DFT results

ωB97M-V/C-PCM//B3LYP-D4 gives the aqueous cleavage of the Si-O bond of Si(OH)3-OB(OH)2 (a cluster model of borosilicate glass) by F⁻ with NH4⁺ (3 further explicit waters, etchant at 1 mol/L, its parts already together, associative path) (remark: this method missed its lab check) a Gibbs free energy of the reactant complex relative to the separated reactants at 25 °C of 4.2 kJ mol⁻¹, a Gibbs free energy change at 25 °C from the separated reactants to transition state 1 (Si-F bond-forming step) of 34.9 kJ mol⁻¹, a Gibbs free energy of the intermediate (adduct) relative to the separated reactants at 25 °C of 1.2 kJ mol⁻¹, a Gibbs free energy change ΔG on going from the separated reactants to the second TS (Si–O scission) at 25 °C of 48.4 kJ mol⁻¹ and a ΔG of the product complex vs. separated reactants (25 °C) of 19.1 kJ mol⁻¹.

ωB97M-V/C-PCM//B3LYP-D4 predicts that the wet-etch step in which aqueous HF₂⁻ breaks the Ge-O bond of the SiGe oxide model Ge(OH)₃-OSiH₃ (4 additional explicit water molecules, 1 M etchant, associative mechanism) (remark: this method missed its lab check) has a Gibbs free energy of the reactant complex relative to the separated reactants at 25 °C of 5.9 kJ mol⁻¹, a Gibbs free energy change at 25 °C from the separated reactants to transition state 1 (Ge-F bond-forming step) of 21.0 kJ mol⁻¹, a Gibbs free energy of the intermediate (adduct) relative to the separated reactants at 25 °C of 0.9 kJ mol⁻¹, a Gibbs free energy of TS2 (Ge–O bond cleavage with H transfer) relative to the separated reactants at 25 °C of 30.6 kJ mol⁻¹ and a ΔG of the product complex vs. separated reactants (25 °C) of -16.4 kJ mol⁻¹.

ωB97M-V/C-PCM//B3LYP-D4 gives the Ge–O bond-breaking reaction in the etching of SiGe oxide by aqueous HF with H₃O⁺, modeled by the Ge(OH)F₂-OSiH₃ cluster (reactants plus 3 explicit H2O, preformed etchant complex conc. 1 M, associative mechanism) (remark: this method missed its lab check) a Gibbs free energy of the reactant complex relative to the separated reactants at 25 °C of 36.6 kJ mol⁻¹, a Gibbs free energy of the first intermediate (adduct) relative to the separated reactants at 25 °C of 27.6 kJ mol⁻¹, a Gibbs free energy ΔG at 25 °C of the second transition state, in which the Ge–O bond forms and hydrogen is transferred, referenced to infinitely separated reactants of 31.7 kJ mol⁻¹, a free energy of intermediate 2 (an adduct) with respect to the isolated reactants at 25 °C of -0.8 kJ mol⁻¹, a Gibbs energy ΔG at 25 °C of the third intermediate (an adduct) referenced to infinitely separated reactants of 5.8 kJ mol⁻¹ and a G(TS4) − G(separated reactants) for Ge-O cleavage at 25 °C of 34.8 kJ mol⁻¹.

LC-ωPBE-D3(BJ)/SMD//B3LYP-D4 gives wet-etch cleavage of the Hf–O bond of Hf(OH)₃–OY(OH)₂(H₂O) (doped/mixed HfO₂ cluster model) by OH⁻(aq) (1 M etchant, +3 explicit H2O, hydrolytic cleavage) (remark: this method missed its lab check; includes the metal's uptake of water; the metal may hold too few waters; forms with a further bridge, which can be much lower, were left out) a Gibbs free energy of the reactant complex relative to the separated reactants at 25 °C of -128.9 kJ mol⁻¹, a free energy barrier to Hf–O bond breaking measured from the isolated reactants at 25 °C of -65.1 kJ mol⁻¹ and a ΔG of the product complex vs. separated reactants (25 °C) of -92.5 kJ mol⁻¹.

ωB97M-V/C-PCM//B3LYP-D4 predicts that the aqueous oxidation of the Ge-Si bond of Ge(OH)2-Si on an edge of a ten-atom cage cut from silicon and capped with H, as on a (100) face, with Si elsewhere (a cluster model of SiGe) by H2O2 (1 M etchant, +3 explicit H2O, multi-step oxidation) (remark: this method missed its lab check) has a Gibbs free energy of the reactant complex relative to the separated reactants at 25 °C of 10.2 kJ mol⁻¹, a G(TS1) − ΣG(isolated reactants) at 25 °C (Si–O bond formation and 2 H transfers) of 79.4 kJ mol⁻¹, a relative Gibbs free energy of Int1 (bond unbroken, 25 °C, separated reactants = 0) of 57.3 kJ mol⁻¹, a ΔG of IM2 relative to isolated reactants at 25 °C (bond broken, vacated site empty) of 42.5 kJ mol⁻¹, a Gibbs energy of the third transition state relative to the separated reactants (Ge-O forms, O-O breaks and 2 H transfers, 25 °C) of 78.5 kJ/mol and a ΔG of the product complex vs. separated reactants (25 °C) of -421.1 kJ mol⁻¹.

PBE0-D3(BJ)/SMD//B3LYP-D4 predicts that aqueous H₃O⁺-assisted acid hydrolysis of the Si-H bond in the Si model cluster SiH₂(SiH₃)-H (extra explicit H2O: 3, etchant: 1 mol/L, pathway: direct, no adduct) (remark: this method missed its lab check; probably too high, as the hydronium must stay beside the bond) has a Gibbs free energy of the reactant complex relative to the separated reactants at 25 °C of 30.5 kJ mol⁻¹ and a ΔG‡ vs. separated reactants (Si–O formation, Si–H cleavage, 2 H transfers, 25 °C) of 127.0 kJ mol⁻¹.

LC-ωPBE-D3(BJ)/SMD//B3LYP-D4 predicts that the aqueous-phase reaction of GeH₃-OH with water that breaks the Ge–O bond (pure water, 3 explicit water molecules added, via the associative pathway) (remark: this method missed its lab check) has a Gibbs free energy of the reactant complex relative to the separated reactants at 25 °C of 13.7 kJ mol⁻¹, a Gibbs free energy of the intermediate (adduct) relative to the separated reactants at 25 °C of 96.3 kJ mol⁻¹, a free energy of the second transition state (Ge–O bond breaking and 2 hydrogen transfers) with respect to the isolated reactants at 25 °C of 98.3 kJ mol⁻¹ and a ΔG of the product complex vs. separated reactants (25 °C) of 11.9 kJ mol⁻¹.

ωB97M-V/C-PCM//B3LYP-D4 predicts that Si–O bond breaking by H2O in aqueous solution for Si(C₆H₅)(OH)₂–OSiH₃, a cluster model of a low-k dielectric film or silane monolayer (pure water, 3 explicit water molecules added, via the associative pathway) (remark: this method missed its lab check) has a Gibbs free energy of the reactant complex relative to the separated reactants at 25 °C of 9.1 kJ mol⁻¹, a Gibbs free energy change at 25 °C from the separated reactants to transition state 1 (Si-O bond-forming step) of 53.4 kJ mol⁻¹, a Gibbs free energy of the first intermediate (adduct) relative to the separated reactants at 25 °C of 52.5 kJ mol⁻¹, a free energy of the hydrogen-transfer transition state TS2 with respect to the isolated reactants at 25 °C of 94.6 kJ mol⁻¹, a free energy of intermediate 2 (an adduct) with respect to the isolated reactants at 25 °C of 96.4 kJ mol⁻¹ and a ΔG of the product complex vs. separated reactants (25 °C) of 27.1 kJ mol⁻¹.

LC-ωPBE-D3(BJ)/SMD//B3LYP-D4 gives HF₂⁻ attack on the Ge-Ge bond of Ge(OGeH₃)(GeH₃)₂-GeH₃ in aqueous solution (cluster model of native-oxide-covered germanium) (extra explicit H2O: 3, etchant: 1 mol/L, pathway: direct, no adduct) (remark: this method missed its lab check) a Gibbs free energy of the reactant complex relative to the separated reactants at 25 °C of 24.8 kJ mol⁻¹, a free energy of activation for step 1 (Ge-Ge bond rupture with Ge-F bond formation) relative to the separate reactants at 25 °C of 141.0 kJ mol⁻¹, a relative free energy of the post-cleavage intermediate carrying a new group on its center (25 °C, sum of isolated reactants set to zero) of 129.4 kJ mol⁻¹, a free energy of the hydrogen-transfer transition state TS2 with respect to the isolated reactants at 25 °C of 136.3 kJ mol⁻¹ and a ΔG of the product complex vs. separated reactants (25 °C) of 24.8 kJ mol⁻¹.

PBE0-D3(BJ)/SMD//B3LYP-D4 gives Si–N bond cleavage in Si(CH₃)₂(NH₂)-NHSiH₃ (a cluster model of SiCN) by H₂PO₄⁻ in aqueous solution (3 additional explicit water molecules, 1 M etchant, associative mechanism) (remark: this method missed its lab check) a Gibbs free energy of the reactant complex relative to the separated reactants at 25 °C of -0.8 kJ mol⁻¹, a Gibbs free energy change at 25 °C from the separated reactants to transition state 1 (Si-O bond-forming step) of 43.1 kJ mol⁻¹, a Gibbs free energy of the first intermediate (adduct) relative to the separated reactants at 25 °C of 0.3 kJ mol⁻¹, a free energy of the hydrogen-transfer transition state TS2 with respect to the isolated reactants at 25 °C of 12.4 kJ mol⁻¹, a free energy of intermediate 2 (an adduct) with respect to the isolated reactants at 25 °C of -3.9 kJ mol⁻¹ and a free energy of the third transition state (Si-N bond breaking) with respect to the isolated reactants at 25 °C of 2.8 kJ mol⁻¹.

ωB97M-V/SMD//B3LYP-D4 gives the aqueous cleavage of the Mo-O bond of MoO2(OH)-OMoO2OH (a cluster model of MoO3) by acid hydrolysis with H3O⁺ (2 further explicit waters, etchant at 1 mol/L, hydrolysis) (remark: this method missed its lab check; includes the metal's uptake of water; the metal may hold too few waters; forms with a further bridge, which can be much lower, were left out) a Gibbs free energy of the reactant complex relative to the separated reactants at 25 °C of 13.0 kJ mol⁻¹, a transition-state Gibbs energy measured from the separated reactants, for breaking of the Mo-O bond and transfer of H, 25 °C of 47.5 kJ mol⁻¹ and a ΔG of the product complex vs. separated reactants (25 °C) of 36.3 kJ mol⁻¹.

LC-ωPBE-D3(BJ)/SMD//B3LYP-D4 gives the breaking of the Si-N bond by OH⁻(aq) in SiN_x modeled as the cluster SiF₃-NHSiH₃ (no explicit water beyond the model, etchant concentration 1 mol·L⁻¹, associative mechanism) (remark: this method missed its lab check; with so few waters the separated reactants lie too high, so the etchant seems too reactive) a Gibbs free energy of the reactant complex relative to the separated reactants at 25 °C of -40.6 kJ mol⁻¹, a ΔG_TS1 referenced to the separate reactants (Si–O bond making and H transfer, T = 25 °C) of 12.7 kJ mol⁻¹, a Gibbs free energy of the intermediate (adduct) relative to the separated reactants at 25 °C of -130.5 kJ mol⁻¹, a Gibbs free energy of TS2 (Si–N bond cleavage with H transfer) relative to the separated reactants at 25 °C of -14.7 kJ mol⁻¹ and a ΔG of the product complex vs. separated reactants (25 °C) of -99.3 kJ mol⁻¹.

LC-ωPBE-D3(BJ)/SMD//B3LYP-D4 gives the aqueous cleavage of the Si-O bond of Si(OH)2-O in the ring Si(OH)2O(SiH2O)3 (a cluster model of SiO2) by HF2⁻ with NH4⁺ (reactants plus 3 explicit H2O, preformed etchant complex conc. 1 M, associative mechanism) (remark: this method missed its lab check) a Gibbs free energy of the reactant complex relative to the separated reactants at 25 °C of 16.1 kJ mol⁻¹, a ΔG_TS1 referenced to the separate reactants (Si–F bond making and H transfer, T = 25 °C) of 46.8 kJ mol⁻¹, a Gibbs free energy of the first intermediate (adduct) relative to the separated reactants at 25 °C of 33.0 kJ mol⁻¹, a free energy of intermediate 2 (an adduct) with respect to the isolated reactants at 25 °C of 45.6 kJ mol⁻¹, a free energy of the third transition state (Si-O bond breaking) with respect to the isolated reactants at 25 °C of 48.2 kJ mol⁻¹ and a ΔG of the product complex vs. separated reactants (25 °C) of 15.4 kJ mol⁻¹.

r2SCAN-D4/SMD//B3LYP-D4 gives the aqueous cleavage of the Si-Si bond of Si(NH2)3-SiH3 (a cluster model of silicon-rich nitride) by water (pure water, 3 explicit water molecules added, via the associative pathway) (remark: this method missed its lab check) a Gibbs free energy of the reactant complex relative to the separated reactants at 25 °C of 5.5 kJ mol⁻¹, a ΔG_TS1 referenced to the separate reactants (Si–O bond making and H transfer, T = 25 °C) of 63.9 kJ mol⁻¹, a Gibbs free energy of the first intermediate (adduct) relative to the separated reactants at 25 °C of -14.9 kJ mol⁻¹, a Gibbs free energy of TS2 (Si–Si bond cleavage) relative to the separated reactants at 25 °C of 38.2 kJ mol⁻¹, a ΔG of the second intermediate vs. separated reactants (bond broken, new group bound to the center, 25 °C) of 10.4 kJ mol⁻¹ and a G_rel of the 3rd TS (H transfer, T = 25 °C, zero at separated reactants) of 12.8 kJ mol⁻¹.

LC-ωPBE-D3(BJ)/SMD//B3LYP-D4 predicts that neutral Si–O bond hydrolysis in Si(OSiH₃)(OH)₂–OSiH₃ (SiO₂ cluster model) in water (pure water, 2 explicit water molecules added, via the associative pathway) (remark: this method missed its lab check) has a Gibbs free energy of the reactant complex relative to the separated reactants at 25 °C of 18.3 kJ mol⁻¹, a Gibbs free energy change at 25 °C from the separated reactants to transition state 1 (Si-O bond-forming step) of 63.6 kJ mol⁻¹, a Gibbs free energy of the first intermediate (adduct) relative to the separated reactants at 25 °C of 60.1 kJ mol⁻¹, a free energy of intermediate 2 (an adduct) with respect to the isolated reactants at 25 °C of 91.1 kJ mol⁻¹ and a ΔG of the product complex vs. separated reactants (25 °C) of 34.3 kJ mol⁻¹.

ωB97M-V/SMD//B3LYP-D4 gives the aqueous Ga(OH)₂(H₂O)-AsH₂ + HF reaction (Ga–As cleavage, GaAs cluster model) (1 extra explicit water, etchant concentration 1 mol dm⁻³, route on which the metal binds the new group first) (remark: this method missed its lab check; includes the metal's uptake of water; the metal may hold too few waters) a Gibbs free energy of the reactant complex relative to the separated reactants at 25 °C of -1.9 kJ mol⁻¹, a G(TS1) − ΣG(isolated reactants) at 25 °C (Ga–F bond formation and 2 H transfers) of 29.2 kJ mol⁻¹, a ΔG(INT1) at 25 °C relative to separated reactants (scissile bond intact, incoming non-water ligand coordinated to the metal) of -23.1 kJ mol⁻¹, a G(TS2, 3 H transfers) − G(separated reactants) at 25 °C of 52.6 kJ mol⁻¹, a G_rel of intermediate 2 after coordination of a new non-water ligand to the metal and before bond cleavage (25 °C, reference: separated reactants) of 8.3 kJ mol⁻¹ and a ΔG of the product complex vs. separated reactants (25 °C) of -5.2 kJ mol⁻¹.